* amorphous Ga2O3, Ga atom (bonded to 4 O at 1.81 to 1.87 Å) (the higher in coupling of 2 such), defect-free, quenched sample 1: HSE06 on r2SCAN geometries (remark: such values missed their lab check; a learned potential made the glass) nuclear quadrupole coupling constant C_Q of ⁷¹Ga 19.8 MHz
* amorphous InGaZnO4 quenched at 270 K/ps, Ga atom (bonded to 4 O; 3.47 Å from the defect) at an O vacancy holding two H (charge +2; as one H on metal and a hydroxyl; the missing O was bonded to 2 In and 2 Zn; nearest metals Zn at 1.7 Å, Zn at 1.9 Å, In at 2.9 Å, In at 3.4 Å and Ga at 3.5 Å): HSE06 on r2SCAN geometries (remark: such values missed their lab check; a learned potential made the glass; includes a lasting rearrangement of the glass) nuclear quadrupole coupling constant C_Q of ⁷¹Ga -7.7 MHz